{"compound": "TiNb₅Ge₃", "space_group": "R3, rhombohedral", "method": "PBEsol", "formation energy [eV per atom]": -0.06}
{"compound": "UPO", "space_group": "P4/nmm, tetragonal", "method": "BEEF-vdW", "formation energy [eV per atom]": -1.96}
{"compound": "Zr₄NiPd₃Bi₄", "space_group": "Fmm2, orthorhombic", "method": "rev-vdW-DF2", "formation energy [eV per atom]": -0.44}
{"compound": "ZrNbSn2Te8", "space_group": "Pm", "method": "HSE06+D3(BJ)", "remark": "doubtful: it includes the strain energy of another functional's geometry", "formation energy [eV per atom]": -0.38}
{"compound": "Ca₂PtPdPb₄", "space_group": "Amm2, orthorhombic", "method": "r2SCAN", "formation energy [eV per atom]": -0.58}
{"compound": "PbCu3S2Se2", "space_group": "Fmm2", "method": "PBEsol", "formation energy [eV per atom]": -0.23}
{"compound": "Hf₂VS₄Te₂", "space_group": "Cm, monoclinic", "method": "PET-OMat-S (machine-learned potential)", "remark": "doubtful: it includes the strain energy of another functional's geometry", "formation energy [eV per atom]": -1.08}
{"compound": "In₂Ga₂S₃Se", "space_group": "R3m, rhombohedral", "method": "r2SCAN+D3(BJ)", "formation energy [eV per atom]": -0.73}
{"compound": "Be₂PbS₃", "space_group": "P-3m1, trigonal", "method": "LDA", "remark": "doubtful: it includes the strain energy of another functional's geometry", "formation energy [eV per atom]": -0.54}
{"compound": "V2P", "space_group": "I4/mcm", "method": "PBEsol", "formation energy [eV per atom]": -0.76}
{"compound": "TlKS", "space_group": "Pnma, orthorhombic", "method": "PBEsol", "formation energy [eV per atom]": -0.72}
{"compound": "Ru₂Si", "space_group": "P6₃/mmc, hexagonal", "method": "WC", "remark": "doubtful: it includes the strain energy of another functional's geometry", "formation energy [eV per atom]": -0.18}